1. CoNiAgAl (#25): optB88-vdW magnetization M 0.28 Bohr magnetons per atom